DFT results

With r²SCAN, we obtain for triclinic Fe3Mn3O12Ta2 (No. 1) an average volume per atom of 11 A^3/atom.
Calculations on orthorhombic As3Cu2LaNi3 (No. 63) with r²SCAN yield a theoretical density of 8.02 g/cc, a cohesive energy per atom of 4.34 eV/atom and a density of states at the Fermi energy of 0.56 per eV per atom.
Calculations on trigonal CuMnNaTe2 (No. 156) with r2SCAN+rVV10 yield a theoretical density of 5.30 g/cc, a signed distance to the hull of all other phases (positive above) of 9 meV/atom and a cohesive energy per atom of 3.33 eV/atom.
With r²SCAN, we obtain for hexagonal B6Rh9Th2 (No. 191) an average volume per atom of 14 A^3/atom.
With PBE, we obtain for orthorhombic ordered CsSr0.5Ca0.5Bi (No. 49) an E_f of -0.7 eV/atom.
With r²SCAN, we obtain for hexagonal CsS2Y (No. 194) a high-frequency dielectric constant ε_∞ (r2SCAN) of 4.62.
Calculations on rhombohedral K3O6Sc (No. 167) with r²SCAN yield an average volume per atom of 18 A^3/atom.
With r2SCAN+U, we obtain for Li4Ti3O8 (C2) a theoretical density of 3.51 g/cc.
With rev-vdW-DF2, we obtain for KAsSeS (Pm) a theoretical density of 3.14 g/cc and a signed distance to the hull of all other phases (positive above) of 32 meV/atom.
With r²SCAN, we obtain for AuCu3-type Tl3Y an E_f of -0.3 eV/atom.
Calculations on tetragonal BeIn2Te4 (No. 82) with HSE06 yield a calculated min. direct gap of 1.76 eV.
Calculations on tetragonal CoCu2S2 (No. 119) with r2SCAN+rVV10 yield a calculated E_g of 0.1 eV.
With PBE, we obtain for trigonal TiO2 (titanium dioxide) (No. 164) an E_f of -2.9 eV/atom. Measurements on TiO2 (tetragonal) find a formation enthalpy of -945.4 kJ/mol (298 K).
Calculations on rhombohedral BaF6Re (No. 166) with r²SCAN yield a maximum magnetic moment on an individual atom of 1.47 μB, a volume magnetization μ_0M of 0.29 T and a magnetic energy difference ΔE = E_other − E_FM (lowest-energy other order) of 0.0 meV per magnetic atom.
With PBE, we obtain for monoclinic AlBeCrO4 (No. 12) a maximum magnetic moment on an individual atom of 2.56 μB, a volume magnetization μ_0M of 0.00 T and a magnetic energy difference ΔE = E_other − E_FM (lowest-energy other order) of -3 meV per magnetic atom.
With r²SCAN, we obtain for Cs2HgPdCl6 (Fm-3m) an E_f of -1.4 eV/atom.